adsorbed cyclo[CH(SiH₂)CHCHCHCH] on the Si-terminated Mo₃Si(110) surface was studied in rev-vdW-DF2, where its adsorbate Si–C bond length equals 1.95 Å and its maximum C-C bond length within the adsorbate equals 1.53 Å.